NbO2Br in Pnma; r²SCAN+rVV10; mean Bader basin volume (Nb): 9.6 Å³; mean Bader basin volume (O): 13.1 Å³; mean Bader basin volume (Br): 33.3 Å³
Co2PdTe6 in P-31m; r²SCAN+rVV10; mean Bader basin volume (Co): 12.2 Å³; mean Bader basin volume (Pd): 18.2 Å³; mean Bader basin volume (Te): 27.6 Å³
Ba5PN5 in C2/m; r2SCAN meta-GGA; mean Bader basin volume (Ba): 33.2 Å³; mean Bader basin volume (P): 4.0 Å³; mean Bader basin volume (N): 18.7 Å³
BaPd2In2 in I4/mmm; r2SCAN meta-GGA; mean Bader basin volume (Ba): 27.7 Å³; mean Bader basin volume (Pd): 25.1 Å³; mean Bader basin volume (In): 24.6 Å³
Fe2NiSi in F-43m; r2SCAN meta-GGA; mean Bader basin volume (Fe): 10.5 Å³; mean Bader basin volume (Ni): 11.2 Å³; mean Bader basin volume (Si): 12.3 Å³
La4CuAl3 in P4/mmm; r2SCAN meta-GGA; mean Bader basin volume (La): 25.2 Å³; mean Bader basin volume (Cu): 24.5 Å³; mean Bader basin volume (Al): 29.7 Å³
SrLaGe2 in Pmc21; r2SCAN meta-GGA; mean Bader basin volume (Sr): 20.5 Å³; mean Bader basin volume (La): 27.5 Å³; mean Bader basin volume (Ge): 31.3 Å³
Fe3Ni20B6 in Fm-3m; r2SCAN meta-GGA; mean Bader basin volume (Fe): 10.4 Å³; mean Bader basin volume (Ni): 10.3 Å³; mean Bader basin volume (B): 7.1 Å³
SrInGe in Pnma; r2SCAN meta-GGA; mean Bader basin volume (Sr): 20.7 Å³; mean Bader basin volume (In): 28.8 Å³; mean Bader basin volume (Ge): 32.2 Å³
MgGa7 in Fm-3m; r2SCAN meta-GGA; mean Bader basin volume (Mg): 6.3 Å³; mean Bader basin volume (Ga): 19.5 Å³
CuSn3As4 in Pmn21; r²SCAN+rVV10; mean Bader basin volume (Cu): 16.2 Å³; mean Bader basin volume (Sn): 25.8 Å³; mean Bader basin volume (As): 29.1 Å³
La2Ru3 in Fdd2; r2SCAN meta-GGA; mean Bader basin volume (La): 22.5 Å³; mean Bader basin volume (Ru): 22.2 Å³
MnFe2Zn in P4/mmm; r2SCAN meta-GGA; mean Bader basin volume (Mn): 12.6 Å³; mean Bader basin volume (Fe): 13.1 Å³; mean Bader basin volume (Zn): 13.0 Å³
Pd4AgAu in P2/c; r2SCAN meta-GGA; mean Bader basin volume (Pd): 15.5 Å³; mean Bader basin volume (Ag): 15.2 Å³; mean Bader basin volume (Au): 17.2 Å³
ordered Ta0.5Nb1.5Ga in Cmmm; r2SCAN meta-GGA; mean Bader basin volume (Ta): 17.7 Å³; mean Bader basin volume (Nb): 16.4 Å³; mean Bader basin volume (Ga): 17.3 Å³
V3RuRh2 in Cmmm; r2SCAN meta-GGA; mean Bader basin volume (V): 9.7 Å³; mean Bader basin volume (Ru): 17.3 Å³; mean Bader basin volume (Rh): 17.4 Å³
Hf2Zn in I4/mcm; r2SCAN meta-GGA; mean Bader basin volume (Hf): 19.1 Å³; mean Bader basin volume (Zn): 18.9 Å³
AgBi6O4(AsO4)4 in P-1; r2SCAN meta-GGA; mean Bader basin volume (Ag): 15.8 Å³; mean Bader basin volume (Bi): 19.0 Å³; mean Bader basin volume (As): 7.8 Å³; mean Bader basin volume (O): 14.4 Å³
Sb8Te9 in R-3m; r²SCAN+rVV10; mean Bader basin volume (Sb): 27.6 Å³; mean Bader basin volume (Te): 36.9 Å³
O1-CoO2 in P-3m1; r²SCAN+U+rVV10; mean Bader basin volume (Co): 6.7 Å³; mean Bader basin volume (O): 11.4 Å³
BaPd2PtGa4 in R-3m; r2SCAN meta-GGA; mean Bader basin volume (Ba): 29.0 Å³; mean Bader basin volume (Pd): 20.9 Å³; mean Bader basin volume (Pt): 19.4 Å³; mean Bader basin volume (Ga): 16.8 Å³
W3Al in Cmmm; r2SCAN meta-GGA; mean Bader basin volume (W): 17.8 Å³; mean Bader basin volume (Al): 8.8 Å³
Zr6PtZn in I4/mmm; r2SCAN meta-GGA; mean Bader basin volume (Zr): 20.2 Å³; mean Bader basin volume (Pt): 26.9 Å³; mean Bader basin volume (Zn): 19.0 Å³
C6H15N3O7 in C2/c; r²SCAN+rVV10; mean Bader basin volume (C): 7.0 Å³; mean Bader basin volume (H): 4.2 Å³; mean Bader basin volume (O): 15.8 Å³; mean Bader basin volume (N): 10.3 Å³
Rb2HfSb2O6 in C2/m; r²SCAN+rVV10; mean Bader basin volume (Rb): 23.4 Å³; mean Bader basin volume (Hf): 10.1 Å³; mean Bader basin volume (Sb): 28.0 Å³; mean Bader basin volume (O): 16.1 Å³
Au14GaSb in Amm2; r2SCAN meta-GGA; mean Bader basin volume (Au): 18.5 Å³; mean Bader basin volume (Ga): 13.5 Å³; mean Bader basin volume (Sb): 19.4 Å³
Ba5P3H in P63/mcm; r²SCAN+rVV10; mean Bader basin volume (Ba): 28.4 Å³; mean Bader basin volume (P): 39.0 Å³; mean Bader basin volume (H): 15.1 Å³
ZrMoZn4 in F-43m; r2SCAN meta-GGA; mean Bader basin volume (Zr): 14.4 Å³; mean Bader basin volume (Mo): 19.4 Å³; mean Bader basin volume (Zn): 13.9 Å³
Sc5NiAl4 in P4/mmm; r2SCAN meta-GGA; mean Bader basin volume (Sc): 12.2 Å³; mean Bader basin volume (Ni): 22.2 Å³; mean Bader basin volume (Al): 25.3 Å³
Rb2NiF6 in Fm-3m; r²SCAN+U; mean Bader basin volume (Rb): 24.5 Å³; mean Bader basin volume (Ni): 6.0 Å³; mean Bader basin volume (F): 14.9 Å³
Sr2ZnF6 in P21/c; r2SCAN meta-GGA; mean Bader basin volume (Sr): 16.4 Å³; mean Bader basin volume (Zn): 8.2 Å³; mean Bader basin volume (F): 15.3 Å³
LiSbOS in Pca21; r²SCAN+rVV10; mean Bader basin volume (Li): 3.4 Å³; mean Bader basin volume (Sb): 24.1 Å³; mean Bader basin volume (O): 18.1 Å³; mean Bader basin volume (S): 28.6 Å³